Crystal	Space group	Method	Remark	Average electron effective mass [m_e]
InAl2B2Sb4P	Imm2	LAK	doubtful	0.32